MACE-MPA-0 (machine-learned potential) gives La2Zn6SiGe (space group Amm2) an E_f of -0.5 eV atom⁻¹.
DFT-r2SCAN predicts that a neutral Nb-on-Te antisite (next to 3 Cu and 1 Nb) in Cu6NbWTe8 (space group P-4m2) (32-atom cell) has a mean density of states in a window of roughly ±0.4 eV centred on EF of 0.442 states/eV per atom.
r2SCAN+SOC predicts that an Ir-on-Rh substitution in SrRhZnIn (space group R3m) (site fraction 1/8) (remark: doubtful: it includes the strain energy of another functional's geometry) has a substitution energy E_sub of 0.3 eV.
DFT-r2SCAN gives a P-on-As substitution (site 2 of 2) in La6GeAs3S2 (space group P-1) (site fraction 1/9) a substitution energy E_sub of 0.0 eV.
vdW-DF3-opt1 gives LaAl2C2(10-11) (space group P-3m1) (5.5 Å thick) a WF of 2.5 eV.
rev-vdW-DF2 gives Nb3Te2 (space group Fmmm) a mean density of states in a window of roughly ±0.4 eV centred on EF of 0.559 states/eV per atom.
PET-OMat-S (machine-learned potential) predicts that VCrFe4Pt18 (space group I4/mmm) (remark: not the ground state) has an E_f of -0.3 eV atom⁻¹.
DFT-HSE06 predicts that Zr3MoC2N2(010) (space group Cm) (8.0 Å thick) has a mean density of states in a window of roughly ±0.2 eV centred on EF of 0.273 states/eV per atom.
DFT (LDA) gives Sn3Ge8Si (space group Cm) a calculated electronic gap between occupied and empty levels of 0.000 eV.
DFT-HSE06 gives a neutral S monovacancy (next to 2 Mo and 1 Ti) in a sheet of TiMoReS6 (supercell of 27 atoms) a mean density of states in a window of roughly ±0.4 eV centred on EF of 0.150 states/eV per atom.
DFT-r2SCAN predicts that strontium metatantalate(11-20) (space group P-31m) (10.6 Å thick) has a γ_surf of 1.0 J/m2.
r2SCAN+rVV10 predicts that the (11-20) surface of Zr2Ni3CuGa2 (space group P3m1) (8.2 Å film) has a mean density of states in a window of roughly ±0.2 eV centred on EF of 0.653 states/eV per atom.
mBEEF predicts that ordered ZrPdAgIn0.5Al0.5 (space group P-4m2) has a mean density of states in a window of roughly ±0.4 eV centred on EF of 0.405 states/eV per atom.
DFT-HSE06 predicts that Sc3AgAl3Ge2(10-10) (space group P-62m) (11.7 Å thick) has a calculated bandgap of 0.0 eV.
v2-sregTM predicts that a neutral O vacancy (next to 1 Li and 1 Ru) in LiBa4Ru3O12 (space group Im-3m) (40-atom cell) (remark: not the ground state; doubtful: the cells may be in different spin or electronic states, so their differences needn't come from the stated change) has a mean density of states in a window of roughly ±0.4 eV centred on EF of 0.455 states/eV per atom, a DOS spin polarization near EF of 43.88 %, a total spin moment per cell of 8.026 Bohr magnetons and a largest atomic spin magnetic moment of 0.941 Bohr magnetons.
DFT (LDA) predicts that URhIn(10-10) (space group P-62m) (18.5 Å thick) has a calculated bandgap of 0.0 eV.
DFT-HSE06 predicts that Se substituting for Te in TeO2 (space group C2/c) (1 in 8) has a calculated largest energy gap near the Fermi level of 3.787 eV and a calculated electronic gap between occupied and empty levels of 3.787 eV. When undoped TeO2 (amorphous) is measured, the optical gap is 3.79 eV (UV optical absorption).
r2SCAN+SOC gives In5NP2Sb2(11-20) (space group R3m) (4.2 Å thick) (remark: doubtful: it includes the strain energy of another functional's geometry) a γ_surf of 0.3 J/m2.
DFT-r2SCAN gives neutral antisite Ca on the Ga sublattice in CaV2Ga4 (space group I4/mmm) (supercell of 28 atoms) a mean outward relaxation of the nearest neighbours around the defect of 0.112 Å and a largest displacement of a host atom of 0.142 Å.
r2SCAN+rVV10 predicts that Ni3Fe(100) (space group P4/nmm) (4.9 Å thick) has a total magnetic moment per atom of 1.3 μB per atom.
DFT-HSE06 predicts that ordered Ba0.5Ca0.5Ni2Ge(11-20) (space group P-6m2) (6.1 Å thick) has a WF of 3.1 eV.
DFT-HSE06 gives an As-on-Se substitution (site 2 of 3) in a sheet of PtSSe (site fraction 1/9) a calculated largest energy gap near the Fermi level of 1.419 eV and a calculated electronic gap between occupied and empty levels of 0.000 eV.
AM05 gives a Hf-on-Ti substitution in L12 titanium trialuminide (space group Pm-3m) (site fraction 1/8) (remark: doubtful: it includes the strain energy of another functional's geometry) a substitution energy E_sub of 0.1 eV.
DFT-PBEsol predicts that a neutral Zn vacancy in CaAuZn2Ge (space group I4mm) (25-atom cell, from the pure elements) has a formation energy E_f of 1.3 eV.